First-principles data

| Crystal | Space group | Case | Method | Remark | Result | expt. |
|---|---|---|---|---|---|---|
| cubic SrNbO3 | - | +1.5% biaxial strain parallel to (110), zero out-of-plane strain | DFT-PBE | - | mean nearest-neighbour distance 2.214 Å; d_min(Sr–first shell) 2.872 Å; largest Sr–ligand distance in the first coordination shell 2.915 Å | - |
| fcc Nb | - | - | DFT (LDA) | - | density of electronic states g(E) within roughly 0.2 eV on either side of the Fermi level 1.553 states/eV per atom | - |
| Hg2TeO3 | Pma2 | - | MACE-MPA-0+D3(BJ) (machine-learned potential) | - | E_form -0.77 eV atom⁻¹ | - |
| trigonal Mg3SSe2 | P3m1, no. 156 | uniaxial strain ε = -1% along [11-20] | DFT-PBE | - | volume 25.5 Å^3/atom | - |
| Cu2O | Pn-3m | +0.75% biaxial strain in the (001) plane | HSE06+D3(BJ) | - | calculated direct band gap 2.013 eV | unstrained Cu2O (Pn-3m): band gap = 2.1 eV (298 K) |
| Zr3InN4 | Pm-3m | - | DFT-PBEsol | - | volume 12.1 Å^3/atom | - |
| cubic LiC | Fm-3m, no. 225 | - | MACE-MPA-0 (machine-learned potential) | - | total-energy difference E − E_Immm 1887 meV atom⁻¹ | - |
| monoclinic ScCu3In2O6 | C2/m, no. 12 | -0.8% biaxial strain parallel to (001) | DFT-PBEsol | - | lattice constant a 5.639 Å; lattice constant b 9.769 Å; c-axis lattice parameter 6.063 Å; volumetric mass density 5.869 g/cm3; mean nearest-neighbour distance 1.906 Å; d_min(O–first shell) 1.822 Å | - |
| monoclinic Ag9In2Sn | P2/m, no. 10 | - | MACE-MPA-0 (machine-learned potential) | without LO-TO splitting | highest optical phonon frequency at Γ 128 cm⁻¹ | - |
| monoclinic YGaAlN3 | P2_1, no. 4 | uniaxial [010] strain of +2.4%, laterally clamped | HSE06@PBE | - | calculated band gap E_g 3.94 eV | - |
| ordered MoS0.5Se1.5 | - | atomically thin sheet, in-plane ε_xx = ε_yy = -1.6% | DFT-r2SCAN | doubtful | electron affinity χ 4.05 eV | - |
| tetragonal ordered Cs0.5Rb0.5PbI3 | P4/mmm, no. 123 | - | DFT-PBEsol | - | E_form -1.13 eV atom⁻¹ | - |
| rhombohedral Ti2CSi | R-3m, no. 166 | -1.6% biaxial strain parallel to (0001) | DFT-PBEsol | - | lattice constant a 2.978 Å; c-axis lattice parameter 19.53 Å; volumetric mass density 4.512 g/cm3; mean nearest-neighbour distance 2.238 Å; d_min(Si–first shell) 2.694 Å; largest Si–ligand distance in the first coordination shell 2.978 Å | - |
| CrGaS2Br2 | - | atomically thin sheet | DFT-r2SCAN | doubtful | electron affinity χ 5.53 eV | - |
| GdCrB3C | Pbam | - | PBE+U | - | maximum atom-resolved spin moment 6.860 μ_B | - |
| orthorhombic LiCuZrS3 | Cmcm, no. 63 | - | DFT-PBE | - | largest S–ligand distance in the first coordination shell 2.321 Å | - |